Computed values

Crystal & Space group & System & Functional & Remark & Result \\
\hline
w-AlN & - & (Zn$_{Al}$ + H$_{i}$) complex, charge +1, spin 1/2, about Cs symmetry, nucleus: Al with 4 N at 1.86 to 1.94 Å, 1.94 Å from the atom with the most spin & DD-PBE0 on HSE06 geometries & - & ²⁷Al nuclear quadrupole coupling constant (NQCC) 7.88 MHz; site spin magnetisation (Voronoi-cell integration) 0.000 electrons \\
amorphous multicomponent oxide with In, Ga and Zn cations in a mole ratio of 5:1:6 & - & Zn atom (bonded to 4 O at 1.90 to 2.07 Å) (the lower in coupling of 2 such), defect-free, quenched sample 5 & r²SCAN with semicore states & such values missed their lab check; a learned potential made the glass & electric quadrupole interaction constant C_Q(⁶⁷Zn) -18.6 MHz \\
acac ligand detachment from Mo(acac)3* to give Mo(acac)2* + acac* on Mo(110) with O preadsorbed at 9.1 × 10¹⁴ atoms/cm² & - & 1.75 nm² cell, acac: acetylacetonate & r²SCAN+rVV10//rev-vdW-DF2 & the same calculation in rev-vdW-DF2 missed its lab check on clean surfaces' barriers; a lower path may have been missed & reaction barrier measured from the adsorbed reactant 0.22 eV; E$_a$,app (from the gas-phase reactant) -4.51 eV \\
homogeneous gas-phase protolytic reaction between MoCl$_2$I$_3$ and HI producing MoClI$_4$ and HCl & - & - & PBE0-D3(BJ)//ωB97X-D3(BJ) & the same calculation in ωB97M-V missed its lab check on activation energies & H(TS) − H(separated reactants) at 298 K on the doublet (S = 1/2) surface 16.4 kJ/mol \\
BH$_3$* → BH$_2$* + H* on Ru(0001) precovered with 6.9 Cl/nm² & - & 1.02 nm² cell & RPBE//rev-vdW-DF2 & the saddle has no imaginary mode on a rigid slab; the saddle is mainly another motion than the bond's breaking & reaction barrier measured from the adsorbed reactant 0.13 eV; E$_a$ of the reverse step, with the products adsorbed apart as the reference 0.38 eV; ΔΔE_TS (covered − clean, each vs. gas phase) 1.38 eV \\
diamond cubic Si & Fd-3m & W on Si's site, charge -1, spin 1/2, about D2d symmetry, nucleus: Si with 4 Si at 2.35 to 2.36 Å, 3.88 Å from the atom with the most spin, mean of 8 alike & HSE06 hybrid DFT & the isotropic part lacks core polarization & ²⁹Si isotropic hyperfine coupling constant -0.88 MHz; ²⁹Si dipolar hyperfine coupling T (A∥ = a$_{iso}$ + 2T) -0.81 MHz \\
beta-Ga$_2$O$_3$ & C2/m, #12 & (S$_{O}$ + H$_{i}$) complex, on the O site with 3 Ga neighbours at a mean 1.91 Å, net spin 1 μB at charge +2 and 0 μB at charge +1 & HSE06 hybrid DFT & one charge is never the lowest (negative U); the pair isn't bound at some charges; from an extrapolated curve; such barriers missed their lab check, and real ones can be far lower & classical electron capture barrier at charge +2 from the configuration coordinate diagram 0.83 eV \\
trigonal Cu$_2$Al$_3$ & P$\bar{3}$m1, #164 & free-standing 0.86 nm diameter [0001] nanowire, 20 atoms per repeat, as Al12Cu8 & PBEsol on rescaled r²SCAN geometries & - & density of states at the Fermi level 0.287 states/(eV atom) \\
cubic CoSi$_2$ & Fm$\bar{3}$m, #225 & point defect Bi$_{Si}$ & RPBE on r²SCAN geometries & not checked against measurements & defect formation energy of dissolved Bi, chemical potentials fixed by bulk Bi and bulk Si 3.24 eV \\
Ge(001) 2×1 surface without co-adsorbates & - & reaction SbH* → Sb* + H* (decomposition of an adsorbed fragment; the group's H moves to a surface Ge atom that is two bonds from its site) bridging the two atoms of one dimer (Ge and Ge), 2.56 nm² cell & RPBE//r²SCAN+rVV10 & not checked against measurements & reaction energy (ΔE$_{rxn}$) 0.18 eV \\
indium zinc oxide (amorphous, 5 In per 1 Zn) & - & O atom (bonded to 4 In at 2.14 to 2.21 Å), defect-free, quenched sample 6 & LAK on r²SCAN geometries & such values missed their lab check; a learned potential made the glass & C_Q(¹⁷O) 2.05 MHz \\
diffusion of subsurface O toward the Si-terminated Mo$_3$Si(110) surface & - & the most weakly bound atom of an adsorbed layer of 10.3 O atoms/nm² (7 per cell), with the others left on the surface, from its most stable site 2.15 to 4.3 Å deep to that up to 2.15 Å deep & rev-vdW-DF2 & not checked against measurements; not the effective barrier, as the route passes a lower minimum that would trap the atom & energy of the saddle point relative to the starting site, without zero-point energy 0.32 eV \\
amorphous Ga-Zn oxide (Ga:Zn = 1:1) & - & Zn atom (neighbours O at 1.87, 1.92, 2.02 and 2.08 Å; nearest metal Zn at 2.69 Å; 2.59 Å from the defect) at interstitial H (charge +1; as a hydroxyl; nearest metals Zn at 2.3 Å, Zn at 2.4 Å, Zn at 2.4 Å, Zn at 2.6 Å and Ga at 3.6 Å) & r²SCAN ΔSCF & not checked against measurements; a learned potential made the glass; without the cell's charged background, about 0.2 eV higher per unit of positive charge & E$_B$(Zn 2p) − ⟨E$_B$(Zn 2p, defect-free film)⟩ 0.02 eV \\
orthorhombic IrSi & Pnma, #62 & diffusion of interstitial helium, on the way He takes a site of Si and pushes that atom out & PBEsol on rescaled r²SCAN geometries & not checked against measurements; one hop wasn't confirmed by a DFT saddle, so a barrier may be higher & migration energy for three-dimensional diffusion excluding zero-point energy 1.74 eV; E$_m$ for 3D diffusion (incl. r2SCAN ZPE) 1.69 eV \\
amorphous In-Zn oxide (In:Zn = 1:5) & - & O atom (neighbours Zn at 1.91 Å (which has 4 O), Zn at 2.00 Å (4 O), Zn at 2.01 Å (4 O), Zn at 2.05 Å (4 O)), defect-free, quenched sample 2, 1 eV broadening, energy scale calibrated to ZnO's measured peak & r²SCAN with half a core hole & such values missed their lab check; a learned potential made the glass & O K-edge absorption threshold (taken at a cross-section of 0.25 Mb) 531.57 eV; O K-edge XAS centroid (528–548 eV) 539.06 eV; position of the 1st of 3 absorption peaks at the O K edge 534.7 eV; energy position of oxygen K-edge XANES peak 2 of 3 536.7 eV; O K-edge XAS peak energy E$_{peak}$ (3rd of 3) 543.8 eV \\
rutile SnO$_2$ & - & (Ga$_{Sn}$ + V$_{O}$) complex, charge +2, spin 1/2, about Cs symmetry, nucleus: Sn with 6 O at 2.05 to 2.11 Å, 4.7 Å from the atom with the most spin, mean of 2 alike & DD-PBE0 on HSE06 geometries & - & site spin magnetisation (Voronoi-cell integration) 0.000 electrons \\